[r2SCAN meta-GGA] Se2Sn, 2D form, strained +3% along both in-plane axes: mean electron effective mass = 0.35 electron masses
[DFT-LDA] GeN4Si2 (space group Pm, #6), ε_biax = -3.6% in the (100) plane, all other strains zero (remark: doubtful): mean electron effective mass = 0.45 electron masses
[DFT (PBEsol)] Al2O3 (space group R3m, #160), +2.4% strain along [0001], no Poisson relaxation: mean electron effective mass = 0.36 electron masses
[r²SCAN+rVV10] AlAs5Ga4 (space group I-4, #82): mean electron effective mass = 0.07 electron masses
[DFT (PBE)] GeHfO3 (space group Amm2, #38), in the unit cell of GeTiO3: mean electron effective mass = 0.50 electron masses
[DFT (PBEsol)] Ge2N4Zr (space group R3m, #160): mean electron effective mass = 0.15 electron masses
[r²SCAN+SOC] Li2Sr6SbAsO12 (space group R-3), -1.6% biaxial strain in the (11-20) plane: mean electron effective mass = 0.46 electron masses
[DFT-LDA] CdClS2Sc (space group P2/m, #10): mean electron effective mass = 0.26 electron masses
[GFN1-xTB (tight binding)] SnSi6C7 (space group R3m): mean electron effective mass = 0.76 electron masses
[rev-vdW-DF2] AlAs4B3 (space group Pmm2, #25) (remark: doubtful): mean electron effective mass = 0.28 electron masses
[r2SCAN meta-GGA] Mo2S3Se (space group P3m1), +2.4% shear strain between [11-20] and [0001] (remark: doubtful): mean electron effective mass = 0.56 electron masses
[DFT-LDA] Mg3O8Zn5 (space group Pm, #6): mean electron effective mass = 0.24 electron masses
[DFT (PBE)] BaSrTiSnO6 (space group P4mm) (remark: doubtful): mean electron effective mass = 0.67 electron masses
[DFT-LDA] SnTeO4 (space group Cmmm): mean electron effective mass = 0.44 electron masses
[DFT (PBEsol)] Li2O4SiSr (space group P3121, #152), +3.38% shear, axes [11-20] and [1-100]: mean electron effective mass = 0.60 electron masses
[r²SCAN+D3(BJ)] As2B4InN3 (space group Cm, #8): mean electron effective mass = 0.47 electron masses
[GLLB-SC] BiSb3Te6, sheet: mean electron effective mass = 0.11 electron masses
[GLLB-SC] MgScSe2I (space group I-4m2): mean electron effective mass = 0.62 electron masses
[DFT-LDA] GeSSeSn (space group Pmc21, #26) (remark: doubtful): mean electron effective mass = 0.18 electron masses
[WC] N8Si5Ti (space group F-43m, #216): mean electron effective mass = 1.43 electron masses
[WC] HfO4Zr (space group P-4m2, #115), -1.6% [110] uniaxial strain: mean electron effective mass = 0.87 electron masses
[r2SCAN meta-GGA] pyrochlore O7Y2Zr2, -1.6% equibiaxial strain in (001): mean electron effective mass = 0.76 electron masses
[DFT (PBEsol)] In2N5Sc3 (space group R-3m, #166), +2% [0001] uniaxial strain: mean electron effective mass = 0.36 electron masses
[DFT (PBEsol)] ferroelectric LiNbO3 (space group R3c), +2.4% biaxial strain in the (10-10) plane, other dimensions held: mean electron effective mass = 1.24 electron masses